Relaxed structures from a DFT study of monolayer HfS2 on a polar monolayer of CuGaP2Se6; √3×√3 on 1×1 cells, rotated by 30°, the polar layer strained to fit

They can include metastable forms, forms that only their symmetry keeps from distorting, and reference structures, such as a clean host or a free molecule. Many lattices were held, and may come from another functional.

A free-standing sheet (1 Cu, 1 Ga, 2 P and 6 Se atoms), relaxed in r2SCAN+rVV10:
10
Lattice="5.4406 -3.1411 0 5.4406 3.1411 0 0 0 18" pbc="T T F"
Se 5.458 -1.031 7.299
Se 9.045 -1.04 7.299
Se 7.259 2.071 7.299
P 0 0 7.863
Ga 7.254 0 8.763
P 0 0 10.084
Cu 3.627 0 10.235
Se 7.16 -1.899 10.706
Se 8.945 0.868 10.706
Se 5.657 1.03 10.706

A free-standing sheet (1 Cu, 1 Ga, 2 P and 6 Se atoms), relaxed in rev-vdW-DF2:
10
Lattice="5.4256 -3.1325 0 5.4256 3.1325 0 0 0 18" pbc="T T F"
Se 1.866 -1.039 7.287
Se 5.393 -0.997 7.287
Se 3.593 2.036 7.287
P 0 0 7.853
Ga 7.234 0 8.75
P 0 0 10.095
Cu 3.617 0 10.21
Se 7.15 -1.863 10.729
Se 8.889 0.859 10.729
Se 5.663 1.004 10.729

A free-standing sheet (1 Cu, 1 Ga, 3 Hf, 2 P, 6 S and 6 Se atoms), loosely relaxed in rev-vdW-DF2:
19
Lattice="5.4256 -3.1325 0 5.4256 3.1325 0 0 0 24" pbc="T T F"
Se 5.408 -1.105 7.031
Se 1.765 -0.998 7.031
Se 3.678 2.103 7.031
P 7.234 0 7.599
Ga 3.617 0 8.477
P 7.234 0 9.845
Cu 0 0 10.029
Se 3.525 -1.848 10.478
Se 5.264 0.844 10.478
Se 2.063 1.004 10.478
S 3.618 -2.087 14.049
S 1.809 1.043 14.049
S 5.424 1.044 14.049
Hf 0 0 15.502
Hf 3.617 0 15.511
Hf 7.234 0 15.5
S 5.427 -1.045 16.957
S 9.042 -1.042 16.957
S 7.233 2.087 16.957

A free-standing sheet (1 Cu, 1 Ga, 3 Hf, 2 P, 6 S and 6 Se atoms), loosely relaxed in rev-vdW-DF2:
19
Lattice="5.4256 -3.1325 0 5.4256 3.1325 0 0 0 24" pbc="T T F"
Se 5.405 -1.099 7.241
Se 1.771 -0.999 7.241
Se 3.675 2.098 7.241
P 7.234 0 7.81
Ga 3.617 0 8.697
P 7.234 0 10.055
Cu 0 0 10.176
Se 3.536 -1.858 10.684
Se 5.267 0.858 10.684
Se 2.049 1 10.684
S 5.427 -1.048 13.851
S 9.045 -1.041 13.851
S 7.23 2.089 13.851
Hf 3.618 -2.089 15.309
Hf 1.808 1.043 15.309
Hf 5.425 1.045 15.309
S 0 0 16.764
S 3.617 0 16.76
S 7.234 0 16.759

A free-standing sheet (1 Cu, 1 Ga, 3 Hf, 2 P, 6 S and 6 Se atoms), loosely relaxed in rev-vdW-DF2:
19
Lattice="5.4256 -3.1325 0 5.4256 3.1325 0 0 0 24" pbc="T T F"
Se 5.408 -1.103 7.245
Se 1.767 -1 7.245
Se 3.677 2.102 7.245
P 7.234 0 7.817
Ga 3.617 0 8.684
P 7.234 0 10.061
Cu 0 0 10.336
Se 3.52 -1.844 10.697
Se 5.263 0.838 10.697
Se 2.069 1.006 10.697
S 0 0 13.82
S 3.617 0 13.833
S 7.234 0 13.825
Hf 1.808 -1.045 15.283
Hf 5.426 -1.044 15.283
Hf 3.617 2.089 15.283
S 3.617 -2.089 16.736
S 1.808 1.044 16.736
S 5.426 1.045 16.736

A free-standing sheet (1 Cu, 1 Ga, 3 Hf, 2 P, 6 S and 6 Se atoms), loosely relaxed in rev-vdW-DF2:
19
Lattice="5.4256 -3.1325 0 5.4256 3.1325 0 0 0 24" pbc="T T F"
Se 5.407 -1.102 7.208
Se 1.768 -0.999 7.208
Se 3.676 2.101 7.208
P 7.234 0 7.778
Ga 3.617 0 8.65
P 7.234 0 10.023
Cu 0 0 10.285
Se 3.52 -1.845 10.66
Se 5.264 0.839 10.66
Se 2.067 1.006 10.66
S 0 0 13.865
S 3.617 0 13.875
S 7.234 0 13.868
Hf 3.617 -2.088 15.325
Hf 1.808 1.044 15.325
Hf 5.425 1.044 15.325
S 5.426 -1.044 16.778
S 9.042 -1.044 16.778
S 7.234 2.088 16.778

A free-standing sheet (1 Cu, 1 Ga, 3 Hf, 2 P, 6 S and 6 Se atoms), loosely relaxed in rev-vdW-DF2:
19
Lattice="5.4256 -3.1325 0 5.4256 3.1325 0 0 0 24" pbc="T T F"
Se 5.409 -1.106 7.026
Se 1.764 -0.999 7.026
Se 3.679 2.105 7.026
P 7.234 0 7.595
Ga 3.617 0 8.468
P 7.234 0 9.84
Cu 0 0 10.061
Se 3.522 -1.845 10.475
Se 5.263 0.841 10.475
Se 2.066 1.005 10.475
S 3.618 -2.089 14.05
S 1.808 1.044 14.05
S 5.425 1.045 14.05
Hf 1.808 -1.044 15.505
Hf 5.425 -1.045 15.505
Hf 3.618 2.088 15.505
S 0 0 16.959
S 3.617 0 16.958
S 7.234 0 16.957

A free-standing sheet (1 Cu, 1 Ga, 3 Hf, 2 P, 6 S and 6 Se atoms), relaxed in r2SCAN+rVV10:
19
Lattice="5.4406 -3.1411 0 5.4406 3.1411 0 0 0 24" pbc="T T F"
Se 1.828 -1.033 7.266
Se 5.421 -1.042 7.266
Se 3.632 2.075 7.266
P 7.254 0 7.835
Ga 3.627 0 8.718
P 7.254 0 10.06
Cu 0 0 10.251
Se 3.534 -1.892 10.675
Se 5.312 0.865 10.675
Se 2.035 1.027 10.675
S 5.443 -1.05 13.855
S 9.069 -1.044 13.855
S 7.25 2.094 13.855
Hf 0 0 15.297
Hf 3.627 0 15.289
Hf 7.254 0 15.298
S 3.626 -2.092 16.732
S 1.816 1.047 16.732
S 5.439 1.045 16.732

A free-standing sheet (1 Cu, 1 Ga, 3 Hf, 2 P, 6 S and 6 Se atoms), loosely relaxed in rev-vdW-DF2:
19
Lattice="5.4256 -3.1325 0 5.4256 3.1325 0 0 0 24" pbc="T T F"
Se 3.854 -2.128 7.002
Se 1.656 0.859 7.002
Se 5.342 1.269 7.002
Cu 7.234 0 7.524
P 3.617 0 7.638
Ga 0 0 8.981
P 3.617 0 9.882
Se 5.483 -1.04 10.449
Se 9.011 -0.996 10.449
Se 7.209 2.037 10.449
S 1.809 -1.044 14.087
S 5.426 -1.044 14.087
S 3.617 2.088 14.087
Hf 3.617 -2.089 15.542
Hf 1.808 1.044 15.542
Hf 5.426 1.044 15.542
S 0 0 16.995
S 3.617 0 16.995
S 7.234 0 16.996

A free-standing sheet (1 Cu, 1 Ga, 3 Hf, 2 P, 6 S and 6 Se atoms), loosely relaxed in rev-vdW-DF2:
19
Lattice="5.4256 -3.1325 0 5.4256 3.1325 0 0 0 24" pbc="T T F"
Se 3.853 -2.128 7.223
Se 1.656 0.859 7.223
Se 5.341 1.269 7.223
Cu 7.234 0 7.745
P 3.617 0 7.859
Ga 0 0 9.201
P 3.617 0 10.105
Se 5.486 -1.039 10.669
Se 9.008 -0.994 10.669
Se 7.208 2.034 10.669
S 0 0 13.873
S 3.617 0 13.872
S 7.234 0 13.868
Hf 1.806 -1.043 15.328
Hf 5.425 -1.047 15.328
Hf 3.62 2.09 15.328
S 3.615 -2.088 16.78
S 1.81 1.045 16.78
S 5.426 1.042 16.78

A free-standing sheet (1 Cu, 1 Ga, 3 Hf, 2 P, 6 S and 6 Se atoms), loosely relaxed in rev-vdW-DF2:
19
Lattice="5.4256 -3.1325 0 5.4256 3.1325 0 0 0 24" pbc="T T F"
Se 3.854 -2.128 7.003
Se 1.656 0.859 7.003
Se 5.342 1.269 7.003
Cu 7.234 0 7.524
P 3.617 0 7.638
Ga 0 0 8.982
P 3.617 0 9.883
Se 5.483 -1.04 10.449
Se 9.011 -0.996 10.449
Se 7.209 2.037 10.449
S 1.808 -1.044 14.087
S 5.426 -1.044 14.087
S 3.617 2.089 14.087
Hf 0 0 15.542
Hf 3.617 0 15.541
Hf 7.234 0 15.542
S 3.617 -2.088 16.995
S 1.809 1.044 16.995
S 5.425 1.044 16.995

A free-standing sheet (1 Cu, 1 Ga, 3 Hf, 2 P, 6 S and 6 Se atoms), loosely relaxed in rev-vdW-DF2:
19
Lattice="5.4256 -3.1325 0 5.4256 3.1325 0 0 0 24" pbc="T T F"
Se 3.854 -2.128 7.264
Se 1.656 0.859 7.264
Se 5.342 1.269 7.264
Cu 7.234 0 7.785
P 3.617 0 7.899
Ga 0 0 9.243
P 3.617 0 10.143
Se 5.485 -1.038 10.707
Se 9.008 -0.995 10.707
Se 7.21 2.034 10.707
S 0 0 13.826
S 3.617 0 13.828
S 7.234 0 13.825
Hf 3.619 -2.089 15.283
Hf 1.807 1.043 15.283
Hf 5.425 1.046 15.283
S 1.81 -1.046 16.737
S 5.426 -1.042 16.737
S 3.615 2.088 16.737

A free-standing sheet (1 Cu, 1 Ga, 3 Hf, 2 P, 6 S and 6 Se atoms), loosely relaxed in rev-vdW-DF2:
19
Lattice="5.4256 -3.1325 0 5.4256 3.1325 0 0 0 24" pbc="T T F"
Se 3.853 -2.127 7.246
Se 1.657 0.86 7.246
Se 5.342 1.268 7.246
Cu 7.234 0 7.772
P 3.617 0 7.881
Ga 0 0 9.224
P 3.617 0 10.127
Se 5.49 -1.036 10.69
Se 9.003 -0.993 10.69
Se 7.209 2.029 10.69
S 7.234 -2.087 13.85
S 5.427 1.043 13.85
S 9.041 1.043 13.85
Hf 5.427 -1.044 15.308
Hf 9.042 -1.043 15.308
Hf 7.234 2.087 15.308
S 0 0 16.759
S 3.617 0 16.759
S 7.234 0 16.762

A free-standing sheet (1 Cu, 1 Ga, 3 Hf, 2 P, 6 S and 6 Se atoms), relaxed in r2SCAN+rVV10:
19
Lattice="5.4406 -3.1411 0 5.4406 3.1411 0 0 0 24" pbc="T T F"
Se 3.842 -2.11 7.277
Se 1.692 0.869 7.277
Se 5.347 1.241 7.277
Cu 7.254 0 7.756
P 3.627 0 7.899
Ga 0 0 9.219
P 3.627 0 10.123
Se 5.457 -1.062 10.679
Se 9.073 -1.026 10.679
Se 7.233 2.088 10.679
S 3.626 -2.093 13.856
S 1.815 1.047 13.856
S 5.44 1.045 13.856
Hf 0 0 15.292
Hf 3.627 0 15.302
Hf 7.254 0 15.293
S 5.441 -1.049 16.733
S 9.069 -1.046 16.733
S 7.252 2.094 16.733

A free-standing sheet (1 Cu, 1 Ga, 3 Hf, 2 P, 6 S and 6 Se atoms), relaxed in rev-vdW-DF2:
19
Lattice="5.4256 -3.1325 0 5.4256 3.1325 0 0 0 24" pbc="T T F"
Se 5.405 -1.097 7.275
Se 1.773 -1 7.275
Se 3.673 2.097 7.275
P 7.234 0 7.847
Ga 3.617 0 8.731
P 7.234 0 10.094
Cu 0 0 10.193
Se 3.539 -1.86 10.718
Se 5.267 0.862 10.718
Se 2.045 0.997 10.718
S 5.428 -1.047 13.814
S 9.044 -1.041 13.814
S 7.231 2.088 13.814
Hf 0 0 15.272
Hf 3.617 0 15.268
Hf 7.234 0 15.275
S 3.617 -2.086 16.724
S 1.81 1.043 16.724
S 5.424 1.043 16.724

A free-standing sheet (1 Cu, 1 Ga, 3 Hf, 2 P, 6 S and 6 Se atoms), relaxed in rev-vdW-DF2:
19
Lattice="5.4256 -3.1325 0 5.4256 3.1325 0 0 0 24" pbc="T T F"
Se 3.853 -2.128 7.287
Se 1.656 0.859 7.287
Se 5.342 1.269 7.287
Cu 7.234 0 7.816
P 3.617 0 7.92
Ga 0 0 9.266
P 3.617 0 10.166
Se 5.496 -1.028 10.724
Se 8.993 -0.992 10.724
Se 7.213 2.019 10.724
S 3.618 -2.086 13.807
S 1.81 1.043 13.807
S 5.423 1.044 13.807
Hf 0 0 15.262
Hf 3.617 0 15.274
Hf 7.234 0 15.257
S 5.428 -1.045 16.718
S 9.042 -1.042 16.718
S 7.232 2.087 16.718

A free-standing sheet (1 Cu, 1 Ga, 2 P and 6 Se atoms), relaxed in optB86b-vdW:
10
Lattice="5.4187 -3.1285 0 5.4187 3.1285 0 0 0 18" pbc="T T F"
Se 1.867 -1.04 7.299
Se 5.386 -0.992 7.299
Se 3.585 2.031 7.299
P 0 0 7.86
Ga 7.225 0 8.773
P 0 0 10.1
Cu 3.612 0 10.106
Se 7.152 -1.869 10.728
Se 8.88 0.872 10.728
Se 5.642 0.997 10.728

A free-standing sheet (1 Cu, 1 Ga, 3 Hf, 2 P, 6 S and 6 Se atoms), relaxed in optB86b-vdW:
19
Lattice="5.4187 -3.1285 0 5.4187 3.1285 0 0 0 24" pbc="T T F"
Se 5.394 -1.097 7.281
Se 1.772 -0.994 7.281
Se 3.672 2.091 7.281
P 7.225 0 7.849
Ga 3.612 0 8.749
Cu 0 0 10.085
P 7.225 0 10.094
Se 3.546 -1.866 10.712
Se 5.262 0.875 10.712
Se 2.03 0.991 10.712
S 5.421 -1.045 13.803
S 9.032 -1.039 13.803
S 7.222 2.085 13.803
Hf 0 0 15.262
Hf 3.612 0 15.258
Hf 7.225 0 15.267
S 3.612 -2.084 16.717
S 1.808 1.042 16.717
S 5.417 1.042 16.717

A free-standing sheet (1 Cu, 1 Ga, 3 Hf, 2 P, 6 S and 6 Se atoms), relaxed in optB86b-vdW:
19
Lattice="5.4187 -3.1285 0 5.4187 3.1285 0 0 0 24" pbc="T T F"
Se 7.156 -2.068 7.318
Se 9.05 0.974 7.318
Se 5.468 1.094 7.318
P 3.612 0 7.874
Ga 0 0 8.985
Cu 7.225 0 9.017
P 3.612 0 10.114
Se 5.476 -1.097 10.658
Se 9.05 -0.966 10.658
Se 7.149 2.063 10.658
S 3.614 -2.082 13.724
S 1.808 1.04 13.724
S 5.415 1.043 13.724
Hf 0 0 15.186
Hf 3.612 0 15.197
Hf 7.225 0 15.176
S 5.422 -1.043 16.641
S 9.03 -1.04 16.641
S 7.223 2.083 16.641
